DFT results

GdAlO3 in R-3c, (10-14) slab, top layer O, then GdAlO by r²SCAN => m_loc of the uppermost Gd sites 6.83 Bohr magnetons
pseudolyonsite (Cu3V2O8), (1 1 1) slab, top layer O (out of 3 O), then Cu, O, 2 O (out of 3 O) and V by r²SCAN => m_loc of the uppermost Cu sites 0.58 Bohr magnetons
MnCo3Ga2 in Cmmm, (0 1 0) slab, top layer Co, then Ga by r²SCAN => m_loc of the uppermost Co sites 1.50 Bohr magnetons, m_loc of the uppermost Mn sites 3.23 Bohr magnetons
BaSrCuO3 in C2/m, (0 0 1) slab, top layer Ba, then O by r²SCAN (remark: The ionisation energy lies outside the usual range, so it may be wrong) => m_loc of the uppermost Cu sites 0.49 Bohr magnetons